{"formula": "barium pyrovanadate", "sg": "P1̄, No. 2", "xc": "r2SCAN meta-GGA", "density [g/cm³]": 4.50, "energy above competing phases [meV/atom]": -19, "cohesive energy [eV/atom]": 6.08}